DFT results

With SCAN, we obtain for Pd5TlAs (No. 123) a density of electronic states g(E) within roughly 0.2 eV on either side of the Fermi level of 0.153 states/eV per atom.
With GGA-PBE, we obtain for CrNb3S6 (No. 182) (spins alternating (0001) planes) a largest local magnetic moment (spin contribution) of 2.923 μ_B.
With GGA-PBE, we obtain for Fe4N (No. 221) (+1% uniaxial strain along [001], other dimensions held) a density of electronic states g(E) within roughly 0.2 eV on either side of the Fermi level of 0.866 states/eV per atom, a spin polarization ratio near the Fermi energy of -67.49 % and a largest local magnetic moment (spin contribution) of 2.946 μ_B. As measured, unstrained Fe4N (Pm-3m) has an ordered moment of 2 μB (for Fe, face-centre site next to N, approximate).
Calculations on MgCdZn2O4 (Pm) with PET-OMat-S (machine-learned potential) yield a cell volume per atom of 13.4 Å3/atom.
Calculations on VN (No. 186) (on the lattice of MoN) with GGA-PBEsol yield a density of electronic states g(E) within roughly 0.4 eV on either side of the Fermi level of 0.538 states/eV per atom.
Calculations on Pb2HfZrO6 (No. 123) with GGA-PBEsol (remark: doubtful) yield a reciprocal of the direction-averaged inverse hole effective mass of 0.467 m0.
With GGA-PBE, we obtain for BaSrHf2O6 (Pmm2) (+3% biaxial strain in the (100) plane) (remark: doubtful) a reciprocal of the direction-averaged inverse hole effective mass of 1.712 m0.
With GGA-PBEsol, we obtain for a free-standing 2D crystal of GeSb2SeTe3 a lattice parameter a of 4.129 Å, a mean nearest-neighbor separation of 2.913 Å, a separation of the outermost nuclei along the surface normal of 10.63 Å, a shortest center-to-vertex distance in the Se coordination polyhedron of 2.981 Å and a first-shell Se bond distance (max.) of 2.986 Å.
With PW91, we obtain for HfVN2 (No. 187) (+2.4% biaxial strain in the (0001) plane) a density of electronic states g(E) within roughly 0.2 eV on either side of the Fermi level of 0.580 states/eV per atom and an average Fermi velocity of 3.016 10⁵ m/s.
Calculations on Eu5Ta4O15 (No. 164) with PBE+U yield a largest local magnetic moment (spin contribution) of 6.730 μ_B.
Calculations on Co4Ni3Cu (Pmmm) (at 4 GPa) with r²SCAN yield a density of electronic states g(E) within roughly 0.2 eV on either side of the Fermi level of 0.686 states/eV per atom, a spin polarization ratio near the Fermi energy of -60.15 % and a largest local magnetic moment (spin contribution) of 1.921 μ_B.
With PET-OMat-S (machine-learned potential), we obtain for Mn2Ag4GaSn (No. 166) (remark: without LO-TO splitting) an ω_max(Γ) of 164 cm-1.